Q: What does LAK with a full core hole on r2SCAN geometries give for a random O atom in amorphous In-Ga-Zn oxide (In:Ga:Zn = 1:1:4) (defect-free) (remark: such values missed their lab check; a learned potential made the glass)?
A: The centroid of the O K-edge X-ray absorption spectrum from 528 to 548 eV, broadened by 1 eV, aligned to the experimental peak of ZnO and averaged over the 11 O sites coordinated by 1 Ga and 2 Zn is 538.58 eV, the centroid of the O K-edge X-ray absorption spectrum from 528 to 548 eV, broadened by 1 eV, aligned to the experimental peak of ZnO and averaged over the 3 O sites coordinated by 2 In and 2 Zn is 538.26 eV, the centre of gravity of the oxygen K-edge absorption spectrum over 528–548 eV, with 1 eV broadening and calibration to the measured peak of ZnO, averaged across the 3 sites with 1 In, 2 Ga and 1 Zn as bonded neighbours is 538.72 eV, the centre of gravity of the oxygen K-edge absorption spectrum over 528–548 eV, with 1 eV broadening and calibration to the measured peak of ZnO, averaged across the 6 sites with 1 In, 1 Ga and 1 Zn as bonded neighbours is 538.47 eV and the centre of gravity of the oxygen K-edge absorption spectrum over 528–548 eV, with 1 eV broadening and calibration to the measured peak of ZnO, averaged across the 4 sites with 1 In, 1 Ga and 2 Zn as bonded neighbours is 538.53 eV.

Task: estimate the LAK with a full core hole on r2SCAN geometries result for a random O atom in low-density amorphous structure of InGaZnO4 at 5.53 grams per cubic centimetre (pristine) (remark: such values missed their lab check; a learned potential made the glass).
Answer: centroid of the O K-edge X-ray absorption spectrum from 528 to 548 eV, broadened by 1 eV, aligned to the experimental peak of ZnO and averaged over the 5 O sites coordinated by 2 Ga and 1 Zn 538.65 eV, centroid of the O K-edge X-ray absorption spectrum from 528 to 548 eV, broadened by 1 eV, aligned to the experimental peak of ZnO and averaged over the 5 O sites coordinated by 1 Ga and 2 Zn 538.58 eV, centroid of the O K-edge X-ray absorption spectrum from 528 to 548 eV, broadened by 1 eV, aligned to the experimental peak of ZnO and averaged over the 4 O sites coordinated by 1 Ga and 3 Zn 538.51 eV, centre of gravity of the oxygen K-edge absorption spectrum over 528–548 eV, with 1 eV broadening and calibration to the measured peak of ZnO, averaged across the 5 sites with 2 In, 1 Ga and 1 Zn as bonded neighbours 538.39 eV and centroid of the O K-edge X-ray absorption spectrum from 528 to 548 eV, broadened by 1 eV, aligned to the experimental peak of ZnO and averaged over the 5 O sites coordinated by 2 In and 2 Zn 538.25 eV

Q: What does r2SCAN with half a core hole give for a hydroxyl's O at interstitial H (charge +1) in amorphous 3:1:1 indium-gallium-zinc oxide (remark: such values missed their lab check; a learned potential made the glass; some sites aren't minima in HSE06; some sites include a lasting rearrangement of the glass)?
A: The centroid of the O K-edge X-ray absorption spectrum between 528 and 548 eV, broadened by 1 eV, aligned to the experimental peak of ZnO and averaged over 32 sites is 539.96 eV, the min E_centroid across 32 sites for O K-edge XAS (528–548 eV, 1 eV broadening, calibrated on the measured ZnO peak) is 539.45 eV, the center of gravity of the O K-edge absorption spectrum between 528 and 548 eV (broadened by 1 eV, calibrated against the measured peak of ZnO, highest of 32 sites) is 540.58 eV, the 1σ of the O K-edge XANES centroid (N = 32 sites) is 0.27 eV, the centroid of the O K-edge X-ray absorption spectrum from 528 to 548 eV, broadened by 1 eV, aligned to the experimental peak of ZnO and averaged over the 5 O sites coordinated by 2 In and 1 Zn is 539.99 eV and the centre of gravity of the oxygen K-edge absorption spectrum over 528–548 eV, with 1 eV broadening and calibration to the measured peak of ZnO, averaged across the 13 sites with 3 In as bonded neighbours is 539.87 eV.

Task: estimate the r2SCAN with a full core hole result for the O atom (of those within 4 Å) whose 1s level changes most at an O vacancy (charge +2) in amorphous In-Ga-Zn oxide (In:Ga:Zn = 2:3:1) (remark: such values missed their lab check; a learned potential made the glass; some sites include a lasting rearrangement of the glass).
Answer: centroid of the O K-edge X-ray absorption spectrum from 528 to 548 eV, broadened by 1 eV, aligned to the experimental peak of ZnO and averaged over the 8 O sites coordinated by 2 In and 1 Ga 538.48 eV, centre of gravity of the oxygen K-edge absorption spectrum over 528–548 eV, with 1 eV broadening and calibration to the measured peak of ZnO, averaged across the 5 sites with 2 In, 1 Ga and 1 Zn as bonded neighbours 538.16 eV, centroid of the O K-edge X-ray absorption spectrum from 528 to 548 eV, broadened by 1 eV, aligned to the experimental peak of ZnO and averaged over the 7 O sites coordinated by 1 In and 2 Ga 538.56 eV, centre of gravity of the oxygen K-edge absorption spectrum over 528–548 eV, with 1 eV broadening and calibration to the measured peak of ZnO, averaged across the 4 sites with 1 In, 2 Ga and 1 Zn as bonded neighbours 538.62 eV, chemical shift of the O K-edge NEXAFS onset from the same atom's defect-free value, mean across 36 sites -0.03 eV and O K-edge absorption onset shift relative to the same atom without the defect, minimum over 36 sites -1.39 eV